Relaxed structures from a DFT study of a Ga vacancy near the interface of HfO2 on GaN(0001)

They can include metastable forms and reference structures, such as a clean host or a free molecule. Learned potentials proposed many of the starting structures, and made any amorphous part.

A periodic cell (Ga74H4Hf36N75O73, charge -1), relaxed in r2SCAN:
262
Lattice="11.4785 0 0 -0.4415 11.47 0 0.3635 -0.1144 23.3649" pbc="T T T"
N 6.722 0.407 0.084
N 8.951 2.588 0.073
N 5.786 3.346 0.08
N 2.571 3.959 0.102
N 10.984 4.714 0.145
N 4.901 6.358 0.101
N 1.837 7.013 0.117
N 10.25 7.865 0.099
N 0.996 10.241 0.108
N 0.566 1.569 0.181
N 6.999 8.623 0.204
N 4.168 9.333 0.209
N 8.015 5.623 0.265
N 9.33 10.913 0.325
N 3.671 0.959 0.364
Ga 4.378 4.546 0.705
Ga 0.56 8.416 0.692
Ga 8.814 9.066 0.718
Ga 8.485 0.832 0.779
Ga 10.735 2.899 0.808
Ga 7.551 3.772 0.773
Ga 1.269 5.251 0.785
Ga 9.841 6.098 0.82
Ga 5.841 10.066 0.836
Ga 2.799 10.577 0.758
Ga 5.395 1.603 0.875
Ga 2.247 2.186 0.882
Ga 6.631 6.846 0.931
Ga 3.56 7.586 0.865
Ga -0.337 11.367 0.986
N 8.474 0.749 2.749
N 7.583 3.8 2.747
N 4.45 4.556 2.708
N 1.364 5.303 2.75
N 0.52 8.377 2.698
N 8.889 9.123 2.718
N 5.383 1.523 2.805
N 2.272 2.24 2.821
N 10.683 2.989 2.782
N 9.784 6.088 2.774
N 6.671 6.84 2.838
N 3.583 7.603 2.798
N 5.831 9.962 2.792
N 2.734 10.65 2.753
N -0.37 11.399 2.882
Ga 6.719 0.258 3.427
Ga 3.612 0.962 3.403
Ga 8.909 2.522 3.408
Ga 5.803 3.319 3.388
Ga 2.7 4.042 3.392
Ga 11.092 4.788 3.406
Ga 8.027 5.573 3.421
Ga 4.892 6.317 3.415
Ga 1.804 7.09 3.39
Ga 10.232 7.881 3.378
Ga 7.137 8.651 3.401
Ga 4.062 9.4 3.394
Ga 0.987 10.123 3.421
Ga 9.313 10.898 3.411
Ga 0.509 1.734 3.46
N 5.814 3.292 5.341
N 2.708 4.046 5.349
N 10.226 7.872 5.348
N 6.711 0.226 5.368
N 3.608 0.973 5.354
N 0.505 1.746 5.401
N 8.908 2.514 5.372
N 11.1 4.804 5.37
N 8.024 5.577 5.371
N 4.917 6.337 5.361
N 1.821 7.096 5.352
N 7.144 8.636 5.354
N 4.055 9.387 5.352
N 0.96 10.143 5.373
N 9.333 10.913 5.365
Ga 8.471 0.725 6.016
Ga 5.377 1.496 5.97
Ga 2.284 2.253 5.986
Ga 10.668 3.031 6.036
Ga 7.581 3.792 5.996
Ga 4.478 4.553 5.977
Ga 1.387 5.318 6.009
Ga 9.79 6.093 6.011
Ga 6.689 6.858 5.992
Ga 3.587 7.611 5.996
Ga 0.505 8.366 6.019
Ga 8.902 9.135 6.021
Ga 5.818 9.903 5.992
Ga 2.729 10.656 5.994
Ga 11.104 11.42 6
N 5.387 1.477 7.909
N 2.288 2.249 7.931
N 7.587 3.789 7.947
N 4.488 4.542 7.908
N 6.695 6.868 7.94
N 5.818 9.896 7.933
N 2.721 10.657 7.934
N 11.546 -0.031 7.953
N 8.476 0.714 7.968
N 10.678 3.038 8.007
N 1.393 5.319 7.968
N 9.788 6.093 7.974
N 3.59 7.606 7.954
N 0.5 8.373 7.969
N 8.908 9.145 7.978
Ga 3.624 0.973 8.549
Ga 5.805 3.261 8.536
Ga 6.695 0.199 8.584
Ga 0.538 1.738 8.601
Ga 8.897 2.498 8.586
Ga 2.733 4.034 8.55
Ga 8.007 5.59 8.584
Ga 4.919 6.332 8.58
Ga 7.138 8.65 8.625
Ga 4.055 9.382 8.608
Ga 0.951 10.165 8.577
Ga 9.363 10.917 8.644
Ga 11.11 4.842 8.65
Ga 1.837 7.111 8.652
Ga 10.215 7.872 8.654
N 6.718 0.207 10.527
N 3.639 0.993 10.474
N 5.817 3.219 10.463
N 2.761 4.016 10.491
N 7.995 5.583 10.531
N 5.043 6.19 10.458
N 4.094 9.573 10.487
N 0.935 10.191 10.513
N 0.563 1.752 10.573
N 8.892 2.483 10.555
N 1.64 7.067 10.552
N 10.179 7.883 10.611
N 7.136 8.677 10.58
N 9.387 10.931 10.609
N 11.098 4.841 10.657
Ga 2.362 2.253 11.144
Ga 10.676 3.021 11.079
Ga 7.543 3.786 11.051
Ga 4.519 4.512 11.136
Ga 6.652 6.907 11.149
Ga 2.709 10.666 11.118
Ga 8.455 0.669 11.17
Ga 5.392 1.461 11.175
Ga 1.493 5.293 11.154
Ga 0.487 8.445 11.155
Ga 11.586 -0.029 11.273
Ga 9.714 6.122 11.306
Ga 5.773 9.922 11.269
Ga 8.882 9.162 11.36
O 10.598 2.804 12.929
O 7.505 3.701 12.92
H 8.835 9.263 12.908
O 2.493 11.055 12.882
O 5.378 1.278 12.981
O 2.5 2.4 13.032
O 4.802 4.219 12.958
O 2.073 5.285 12.966
O 6.373 6.929 12.981
O 0.537 8.636 13.031
O 0.336 0.088 13.139
O 8.317 0.63 13.085
O 9.226 6.25 13.071
O 5.671 9.968 13.12
O 3.235 8.137 13.451
Hf 8.808 2.494 13.897
Hf 1.592 7.098 13.87
Hf 0.694 1.933 14.002
Hf 6.436 5.146 14.077
Hf 3.914 0.843 14.185
Hf 5.057 8.074 14.17
Hf 1.258 10.172 14.346
Hf 3.342 4.369 14.352
O 4.679 6.056 14.599
Hf 6.862 11.102 14.596
O 11.427 5.996 14.711
O 8.97 4.123 15.046
Hf 9.439 6.208 15.009
O 6.756 9.051 15.007
O 1.887 0.828 15.17
O 1.482 3.425 15.214
O 3.092 10.488 15.208
O 10.456 1.85 15.367
O 7.75 1.744 15.512
O 3.984 2.552 15.465
O 2.401 5.931 15.455
O 1.393 8.276 15.544
O 5.579 0.411 15.557
O 7.426 6.342 15.57
O 6.029 4.124 15.77
O -0.15 10.196 15.792
O 8.531 10.747 15.858
O 9.674 7.967 16.23
O 4.297 8.413 16.186
Hf 0.682 4.976 16.33
Hf 7.811 8.877 16.649
Hf 10.694 0.189 16.671
Hf 6.007 2.254 16.693
Hf 9.358 3.155 16.895
O 9.94 5.272 16.874
Hf 4.21 10.421 16.88
Hf 2.511 2.228 17.038
Hf 2.971 7.173 17
Hf -0.021 8.606 17.163
O 6.242 10.196 17.18
O 4.651 5.879 17.301
O 2.412 4.354 17.383
Hf 6.685 5.487 17.41
O 0.832 1.218 17.547
O 7.531 3.471 17.587
O 11.367 3.616 17.605
O 0.654 6.593 17.574
O 3.542 0.539 17.721
O 6.905 7.525 17.909
O 2.027 8.918 17.894
O 9.79 1.45 18.045
O 4.429 2.857 18.102
O 10.633 10.222 18.196
O 6.106 0.947 18.355
O 8.203 9.604 18.676
Hf 3.826 4.762 18.783
O 8.405 5.803 18.836
Hf 10.389 5.638 18.859
O 4.416 9.879 18.88
O 3.068 6.748 19.07
Hf 11.523 2.272 19.185
O 5.868 4.88 19.246
O 10.33 7.67 19.153
Hf 6.384 10.601 19.187
O 2.139 2.697 19.325
Hf 4.322 1.184 19.613
O 10.071 3.734 19.643
Hf 7.947 7.616 19.696
Hf 2.845 8.958 19.722
Hf 9.641 10.503 19.955
O 11.394 0.587 20.32
O 8.358 0.205 20.444
O 6.443 8.941 20.439
O 2.328 10.74 20.369
O 5.543 2.542 20.689
O 1.354 5.122 20.693
O 5.705 0.096 20.76
O 1.324 7.907 20.832
O 3.896 4.726 20.948
O 9.023 8.79 21.038
Hf 6.154 4.447 21.144
O 10.072 5.906 21.093
O 3.994 7.934 21.13
O 6.91 6.482 21.171
O 11.165 9.886 21.248
O 11.682 2.865 21.294
O 7.929 3.448 21.275
Hf 10.817 7.854 21.303
O 2.962 1.5 21.352
Hf 2.147 3.356 21.413
Hf 2.616 6.452 21.389
Hf 7.082 1.373 21.512
Hf 1.43 -0.03 21.625
Hf 9.991 3.935 21.668
Hf 5.789 8.026 22.041
H 8.279 5.746 22.638
H 3.993 0.949 22.71
H 9.798 10.795 22.678

A periodic cell (Ga74H4Hf36N75O73, charge -1), relaxed in r2SCAN:
262
Lattice="11.4785 0 0 -0.4415 11.47 0 0.3635 -0.1144 23.3649" pbc="T T T"
N 6.722 0.407 0.078
N 8.951 2.589 0.065
N 5.784 3.349 0.072
N 2.569 3.96 0.1
N 10.984 4.715 0.141
N 4.901 6.355 0.095
N 1.836 7.01 0.116
N 10.251 7.861 0.096
N 0.995 10.239 0.108
N 0.567 1.572 0.171
N 7 8.619 0.2
N 4.168 9.33 0.203
N 8.016 5.623 0.261
N 9.328 10.912 0.32
N 3.669 0.959 0.357
Ga 4.375 4.546 0.708
Ga 0.56 8.413 0.693
Ga 8.815 9.063 0.717
Ga 8.486 0.833 0.773
Ga 10.735 2.9 0.806
Ga 7.551 3.773 0.77
Ga 1.269 5.251 0.79
Ga 9.841 6.096 0.822
Ga 5.843 10.065 0.829
Ga 2.799 10.576 0.755
Ga 5.394 1.605 0.867
Ga 2.246 2.187 0.879
Ga 6.63 6.843 0.932
Ga 3.559 7.583 0.864
Ga -0.339 11.37 0.98
N 8.478 0.751 2.74
N 7.584 3.8 2.741
N 4.446 4.557 2.709
N 0.517 8.368 2.693
N 8.889 9.119 2.714
N 2.732 10.648 2.748
N 5.384 1.525 2.795
N 2.271 2.241 2.816
N 10.687 2.989 2.781
N 1.365 5.303 2.755
N 9.783 6.084 2.774
N 6.667 6.837 2.837
N 3.581 7.6 2.793
N 5.832 9.961 2.782
N -0.373 11.404 2.874
Ga 6.722 0.258 3.411
Ga 3.612 0.964 3.391
Ga 8.911 2.524 3.405
Ga 5.804 3.322 3.382
Ga 2.699 4.04 3.402
Ga 11.094 4.788 3.413
Ga 8.025 5.572 3.424
Ga 4.888 6.319 3.425
Ga 1.806 7.088 3.4
Ga 10.229 7.877 3.381
Ga 7.136 8.648 3.399
Ga 4.064 9.394 3.385
Ga 0.977 10.116 3.404
Ga 9.312 10.896 3.405
Ga 0.512 1.734 3.463
N 6.721 0.228 5.347
N 3.613 0.972 5.34
N 5.817 3.298 5.331
N 10.219 7.864 5.349
N 7.139 8.632 5.348
N 4.057 9.383 5.338
N 0.937 10.128 5.347
N 0.514 1.742 5.409
N 8.916 2.518 5.368
N 2.708 4.037 5.363
N 11.106 4.804 5.376
N 8.02 5.575 5.371
N 4.908 6.341 5.369
N 1.826 7.095 5.363
N 9.332 10.907 5.356
Ga 5.391 1.498 5.945
Ga 2.707 10.644 5.929
Ga 8.479 0.727 6.004
Ga 2.296 2.242 5.997
Ga 10.676 3.031 6.038
Ga 7.581 3.791 5.998
Ga 4.481 4.555 5.987
Ga 1.392 5.32 6.03
Ga 9.786 6.085 6.019
Ga 6.682 6.854 6.002
Ga 3.588 7.618 6.028
Ga 0.497 8.353 6.026
Ga 8.895 9.129 6.02
Ga 5.82 9.911 5.974
Ga 11.099 11.411 5.992
N 2.66 10.635 7.844
N 8.499 0.721 7.95
N 5.409 1.472 7.877
N 7.586 3.781 7.949
N 4.489 4.543 7.911
N 6.683 6.863 7.94
N 5.814 9.921 7.915
N 11.095 11.429 7.949
N 2.32 2.211 7.975
N 10.7 3.035 8.012
N 1.411 5.317 7.989
N 9.782 6.074 7.978
N 3.59 7.648 7.998
N 0.474 8.352 7.973
N 8.885 9.14 7.977
Ga 3.663 0.889 8.472
Ga 5.798 3.254 8.535
Ga 2.749 4.024 8.549
Ga 4.029 9.46 8.53
Ga 6.73 0.215 8.576
Ga 0.544 1.717 8.588
Ga 8.911 2.502 8.579
Ga 7.994 5.587 8.594
Ga 4.907 6.335 8.643
Ga 7.104 8.644 8.612
Ga 0.923 10.139 8.555
Ga 9.355 10.906 8.639
Ga 11.124 4.846 8.665
Ga 1.837 7.125 8.714
Ga 10.184 7.857 8.656
N 4.016 0.403 10.324
N 4.067 10.248 10.352
N 6.853 0.232 10.514
N 5.791 3.163 10.464
N 2.789 3.981 10.497
N 7.978 5.564 10.536
N 4.959 6.223 10.498
N 0.826 10.119 10.506
N 0.561 1.705 10.577
N 8.919 2.495 10.551
N 1.668 7.113 10.605
N 10.076 7.858 10.614
N 7.029 8.679 10.562
N 9.383 10.902 10.605
N 11.127 4.833 10.673
Ga 7.524 3.771 11.034
Ga 10.672 3.04 11.088
Ga 4.563 4.533 11.134
Ga 1.522 5.345 11.147
Ga 6.581 6.874 11.122
Ga 8.529 0.693 11.178
Ga 5.492 1.407 11.164
Ga 2.197 2.38 11.233
Ga 0.376 8.348 11.153
Ga 9.677 6.082 11.305
Ga 8.798 9.135 11.342
Ga 5.811 10.03 11.255
Ga 2.481 10.469 11.263
Ga 11.098 11.398 11.306
O 10.604 2.785 12.936
O 7.501 3.685 12.911
H 8.742 9.264 12.89
O 2.438 11.049 12.931
O 5.348 1.25 12.963
O 2.491 2.331 13.031
O 4.821 4.214 12.978
O 2.109 5.263 12.974
O 6.391 6.937 12.986
O 0.522 8.639 13.039
O 8.33 0.633 13.095
O 9.206 6.209 13.084
O 5.648 9.97 13.095
O 0.305 0.076 13.162
O 3.237 8.167 13.433
Hf 1.608 7.094 13.835
Hf 8.799 2.502 13.898
Hf 0.656 1.904 14.062
Hf 6.46 5.161 14.061
Hf 5.066 8.083 14.146
Hf 3.912 0.833 14.201
Hf 3.389 4.397 14.382
Hf 1.235 10.14 14.403
O 4.694 6.074 14.602
Hf 6.874 11.107 14.602
O 11.435 5.999 14.697
Hf 9.449 6.207 15.013
O 6.751 9.061 14.992
O 8.955 4.124 15.055
O 1.887 0.821 15.201
O 1.49 3.426 15.19
O 3.088 10.483 15.221
O 10.45 1.845 15.39
O 2.405 5.95 15.447
O 7.744 1.738 15.508
O 3.987 2.538 15.467
O 1.387 8.271 15.538
O 5.58 0.407 15.554
O 7.434 6.361 15.586
O 6.021 4.132 15.758
O 11.311 10.192 15.827
O 8.524 10.739 15.866
O 9.673 7.966 16.24
O 4.301 8.417 16.18
Hf 0.692 4.972 16.314
Hf 7.792 8.849 16.644
Hf 10.668 0.175 16.709
Hf 6.001 2.259 16.689
Hf 9.358 3.162 16.907
O 9.958 5.265 16.868
Hf 4.218 10.419 16.884
Hf 2.503 2.215 17.045
Hf 2.974 7.181 16.994
Hf -0.029 8.591 17.192
O 6.247 10.188 17.178
O 4.645 5.876 17.295
O 2.428 4.346 17.354
Hf 6.676 5.489 17.406
O 0.821 1.206 17.558
O 7.523 3.474 17.582
O 11.382 3.608 17.597
O 0.661 6.581 17.571
O 3.538 0.533 17.728
O 6.88 7.526 17.922
O 2.021 8.916 17.895
O 9.776 1.456 18.06
O 4.429 2.852 18.103
O 10.631 10.221 18.219
O 6.105 0.937 18.343
O 8.206 9.593 18.674
Hf 3.821 4.76 18.778
O 8.418 5.817 18.813
Hf 10.406 5.643 18.853
O 4.42 9.871 18.879
O 3.067 6.744 19.065
O 10.364 7.677 19.141
Hf 11.52 2.274 19.189
O 5.862 4.882 19.244
Hf 6.388 10.593 19.186
O 2.129 2.713 19.316
Hf 4.329 1.18 19.613
O 10.068 3.74 19.631
Hf 7.943 7.61 19.697
Hf 2.848 8.952 19.723
Hf 9.638 10.498 19.97
O 11.393 0.586 20.326
O 8.358 0.2 20.443
O 6.446 8.941 20.444
O 2.334 10.732 20.377
O 5.548 2.539 20.684
O 1.35 5.125 20.692
O 5.71 0.094 20.755
O 1.331 7.907 20.837
O 3.892 4.719 20.945
O 9.027 8.776 21.034
Hf 6.148 4.446 21.145
O 10.068 5.911 21.079
O 3.998 7.926 21.124
O 6.91 6.477 21.166
O 2.959 1.504 21.337
O 11.675 2.87 21.289
O 7.929 3.45 21.268
Hf 10.825 7.851 21.307
O 11.164 9.883 21.255
Hf 2.142 3.357 21.414
Hf 2.619 6.448 21.393
Hf 7.086 1.374 21.509
Hf 1.432 -0.034 21.625
Hf 9.987 3.94 21.663
Hf 5.788 8.023 22.044
H 8.278 5.75 22.635
H 3.991 0.949 22.703
H 9.799 10.792 22.674

A periodic cell (Ga74H4Hf36N75O73, charge -1), relaxed in r2SCAN:
262
Lattice="11.4785 0 0 -0.4415 11.47 0 0.3635 -0.1144 23.3649" pbc="T T T"
N 6.711 0.398 0.083
N 8.936 2.579 0.063
N 5.778 3.335 0.072
N 2.56 3.955 0.104
N 10.972 4.713 0.136
N 4.896 6.348 0.095
N 1.829 7.008 0.118
N 10.242 7.86 0.097
N 0.986 10.236 0.111
N 0.554 1.564 0.172
N 6.991 8.616 0.209
N 4.16 9.325 0.214
N 8.005 5.617 0.262
N 9.319 10.905 0.325
N 3.659 0.951 0.364
Ga 4.368 4.536 0.704
Ga 0.552 8.411 0.695
Ga 8.805 9.059 0.722
Ga 8.474 0.824 0.778
Ga 10.72 2.895 0.796
Ga 7.542 3.765 0.769
Ga 1.258 5.248 0.785
Ga 9.83 6.094 0.819
Ga 5.831 10.059 0.842
Ga 2.787 10.569 0.762
Ga 5.383 1.593 0.874
Ga 2.235 2.18 0.879
Ga 6.622 6.837 0.934
Ga 3.551 7.577 0.866
Ga -0.349 11.361 0.985
N 8.459 0.739 2.747
N 7.567 3.791 2.744
N 4.435 4.544 2.706
N 1.348 5.295 2.749
N 0.503 8.368 2.699
N 8.869 9.113 2.721
N 5.367 1.511 2.804
N 2.256 2.231 2.817
N 10.669 2.981 2.773
N 9.766 6.079 2.772
N 6.652 6.829 2.839
N 3.566 7.59 2.799
N 5.814 9.948 2.797
N 2.717 10.64 2.756
N -0.388 11.393 2.88
Ga 6.703 0.245 3.425
Ga 3.593 0.953 3.404
Ga 8.895 2.512 3.402
Ga 5.788 3.307 3.387
Ga 2.684 4.033 3.393
Ga 11.076 4.78 3.404
Ga 8.008 5.564 3.423
Ga 4.874 6.304 3.417
Ga 1.785 7.08 3.395
Ga 10.213 7.873 3.377
Ga 7.119 8.637 3.41
Ga 4.042 9.387 3.397
Ga 0.968 10.115 3.422
Ga 9.297 10.888 3.412
Ga 0.494 1.727 3.459
N 5.798 3.275 5.34
N 10.197 7.865 5.343
N 6.692 0.206 5.364
N 3.583 0.961 5.355
N 0.49 1.738 5.398
N 8.894 2.5 5.363
N 2.691 4.037 5.35
N 11.078 4.799 5.367
N 7.994 5.568 5.372
N 4.889 6.32 5.361
N 1.792 7.086 5.36
N 7.115 8.613 5.366
N 4.025 9.371 5.354
N 0.932 10.134 5.372
N 9.312 10.899 5.365
Ga 8.451 0.713 6.013
Ga 5.357 1.475 5.961
Ga 2.266 2.249 5.996
Ga 10.653 3.023 6.031
Ga 7.568 3.777 5.989
Ga 4.462 4.535 5.984
Ga 1.366 5.302 6.017
Ga 9.762 6.087 6.007
Ga 6.65 6.836 6.012
Ga 3.563 7.591 6.001
Ga 0.47 8.359 6.017
Ga 8.874 9.123 6.027
Ga 5.787 9.886 5.992
Ga 2.7 10.643 5.995
Ga 11.08 11.415 6.004
N 5.367 1.441 7.896
N 2.273 2.253 7.944
N 7.587 3.768 7.936
N 4.485 4.512 7.912
N 5.772 9.87 7.931
N 2.681 10.643 7.935
N 11.517 -0.032 7.957
N 8.453 0.698 7.961
N 10.671 3.035 7.988
N 1.37 5.303 7.982
N 9.741 6.098 7.957
N 6.624 6.836 7.972
N 3.549 7.579 7.959
N 0.442 8.37 7.968
N 8.861 9.133 7.985
Ga 3.6 0.96 8.545
Ga 5.812 3.217 8.505
Ga 6.679 0.168 8.575
Ga 0.52 1.74 8.606
Ga 8.906 2.478 8.578
Ga 2.731 4.031 8.601
Ga 7.974 5.575 8.584
Ga 4.854 6.286 8.632
Ga 1.77 7.11 8.61
Ga 7.089 8.624 8.626
Ga 4.005 9.361 8.603
Ga 0.91 10.158 8.585
Ga 11.071 4.852 8.666
Ga 10.162 7.861 8.669
Ga 9.336 10.904 8.65
N 5.949 3.067 10.421
N 6.72 0.123 10.513
N 3.617 0.989 10.465
N 8.945 2.435 10.538
N 2.911 4.039 10.526
N 7.878 5.582 10.527
N 1.661 7.152 10.527
N 4.014 9.535 10.49
N 0.884 10.185 10.523
N 0.571 1.773 10.576
N 10.855 4.874 10.575
N 4.774 6.133 10.577
N 10.122 7.879 10.637
N 7.059 8.62 10.568
N 9.365 10.907 10.614
Ga 7.627 3.736 11.016
Ga 5.402 1.361 11.145
Ga 2.367 2.313 11.136
Ga 10.71 3.065 11.084
Ga 6.489 6.867 11.128
Ga 2.655 10.678 11.104
Ga 8.442 0.652 11.164
Ga 4.751 4.274 11.163
Ga 2.828 5.886 11.22
Ga 0.416 8.439 11.187
Ga 11.558 -0.011 11.288
Ga 9.598 6.127 11.327
Ga 5.731 9.873 11.26
Ga 8.809 9.142 11.352
O 10.64 2.835 12.94
O 7.59 3.674 12.874
H 8.751 9.257 12.902
O 2.506 11.007 12.887
O 5.392 1.26 12.957
O 2.545 2.3 13.004
O 4.991 4.241 13.018
O 2.517 5.438 13.015
O 6.372 6.954 12.964
O 8.334 0.649 13.083
O 9.068 6.192 13.117
O 0.548 8.607 13.053
O 5.684 9.972 13.113
O 0.343 0.103 13.153
O 3.265 8.149 13.445
Hf 8.861 2.492 13.903
Hf 1.637 7.081 13.904
Hf 0.77 1.979 13.976
Hf 6.679 5.2 14.045
Hf 3.919 0.839 14.149
Hf 5.084 8.118 14.183
Hf 1.263 10.171 14.353
Hf 3.684 4.485 14.543
O -0.004 5.934 14.638
Hf 6.891 11.11 14.59
O 4.856 6.143 14.679
O 8.848 4.169 15.037
Hf 9.505 6.232 15.036
O 6.788 9.064 15.004
O 1.885 0.84 15.186
O 1.58 3.445 15.188
O 3.093 10.511 15.225
O 10.464 1.92 15.382
O 5.609 0.403 15.533
O 7.768 1.754 15.52
O 4.046 2.503 15.496
O 2.467 5.971 15.499
O 7.498 6.395 15.628
O 1.417 8.283 15.565
O 5.952 4.155 15.679
O -0.138 10.202 15.808
O 8.552 10.752 15.857
O 9.708 7.975 16.233
O 4.301 8.452 16.209
Hf 0.743 4.95 16.306
Hf 10.708 0.215 16.652
Hf 6.004 2.26 16.658
Hf 7.82 8.866 16.655
O 9.995 5.252 16.83
Hf 9.349 3.173 16.89
Hf 4.241 10.46 16.88
Hf 2.52 2.212 17.02
Hf 2.968 7.227 17.034
Hf -0.007 8.629 17.196
O 6.272 10.195 17.181
O 4.63 5.876 17.303
O 2.448 4.326 17.364
Hf 6.659 5.521 17.397
O 7.495 3.516 17.534
O 0.837 1.221 17.555
O 11.405 3.625 17.6
O 0.669 6.584 17.55
O 3.533 0.537 17.738
O 6.871 7.544 17.931
O 1.995 8.93 17.942
O 9.789 1.479 18.032
O 4.447 2.862 18.107
O 10.62 10.255 18.192
O 6.086 0.928 18.316
O 8.211 9.591 18.684
Hf 3.824 4.756 18.793
Hf 10.428 5.659 18.831
O 8.441 5.841 18.772
O 4.426 9.87 18.872
O 3.071 6.75 19.088
O 10.392 7.694 19.137
Hf 11.527 2.286 19.177
O 5.869 4.907 19.25
Hf 6.39 10.598 19.186
O 2.15 2.718 19.331
Hf 4.326 1.204 19.607
O 10.071 3.757 19.615
Hf 7.948 7.614 19.699
Hf 2.858 8.98 19.75
Hf 9.645 10.512 19.955
O 11.401 0.598 20.316
O 8.36 0.214 20.438
O 2.342 10.754 20.393
O 6.449 8.948 20.452
O 5.712 0.11 20.747
O 5.559 2.552 20.675
O 1.35 5.133 20.684
O 1.335 7.923 20.851
O 3.895 4.722 20.956
O 9.031 8.784 21.029
Hf 6.147 4.457 21.148
O 10.068 5.923 21.063
O 4 7.937 21.14
O 6.92 6.483 21.17
O 11.67 2.878 21.284
O 7.931 3.464 21.268
Hf 10.827 7.862 21.303
O 11.163 9.897 21.25
O 2.96 1.515 21.355
Hf 2.138 3.362 21.414
Hf 2.617 6.456 21.388
Hf 7.085 1.381 21.514
Hf 1.424 -0.017 21.631
Hf 9.983 3.953 21.646
Hf 5.793 8.026 22.047
H 8.264 5.745 22.636
H 3.982 0.941 22.71
H 9.788 10.784 22.678
